In2Sn5 (space group R-3m) | r²SCAN | states at the Fermi level 0.52 per eV per atom
LaRuGeN (space group P4/nmm) | r²SCAN | states at the Fermi level 0.32 per eV per atom
Ni13Ga5 (space group C2/m) | r²SCAN | states at the Fermi level 0.65 per eV per atom
TiGeSi (space group Fdd2) | r²SCAN | states at the Fermi level 0.36 per eV per atom
AlRu2O6 (space group P321) | r²SCAN | states at the Fermi level 0.17 per eV per atom
pyrite-type AuSb2 | r²SCAN | states at the Fermi level 0.42 per eV per atom
Y3Ru2Hg (space group P4/mmm) | r²SCAN | states at the Fermi level 0.58 per eV per atom
HfPd2Zn3 (space group P6/mmm) | r²SCAN | states at the Fermi level 0.57 per eV per atom
Cu2Ag3 (space group C2/m) | r²SCAN | states at the Fermi level 0.28 per eV per atom
Sr2Pt2GaSn3 (space group Cm) | r²SCAN | states at the Fermi level 0.36 per eV per atom
Y3C5 (space group P4/mmm) | r²SCAN | states at the Fermi level 0.19 per eV per atom
YNbFe2 (space group P4/mmm) | r²SCAN | states at the Fermi level 0.82 per eV per atom
URhIn5 (space group P4/mmm) | r²SCAN | states at the Fermi level 0.37 per eV per atom
LaSc2Pd2 (space group I4/mmm) | r²SCAN | states at the Fermi level 1.29 per eV per atom
La6AlSe5 (space group C2/m) | r²SCAN+rVV10 | states at the Fermi level 0.46 per eV per atom
ScNi3CuB (space group P6/mmm) | r²SCAN | states at the Fermi level 0.47 per eV per atom